[optB88-vdW//r²SCAN+rVV10] clean Ru(0001), reaction Hf(NEtMe)4 → C12H31HfN4* + H* (by C-H scission; Hf(NEtMe)4 = tetrakis(ethylmethylamido)hafnium), 1.01 nm² cell (remark: not checked against measurements): energy change of reaction from isolated reactants to adsorbed products = -3.49 eV
[rev-vdW-DF2] the reaction CH3NH2* → CH2NH2* + H* on Mo(111) (remark: not checked against measurements): reaction energy with each species adsorbed separately = -0.29 eV